Simulation summary

1. PbSbF₇ in P2₁/c: DFT-r2SCAN V/N 15 Å^3/atom
2. VSbO₄ in I4₁/amd: DFT-HSE06 calculated Eg^dir 2.41 eV, calculated E_gap with SO coupling 2.38 eV
3. Ba₃SrTe₂Se₂ in R-3m: r²SCAN+rVV10 bulk modulus K 37 GPa
4. KTaSe₂ in P6₃/mmc: r²SCAN+rVV10 theoretical density 7.05 g/cm3, energy above the lowest-energy combination of other phases 58 meV per atom, cohesive energy per atom 4.76 eV per atom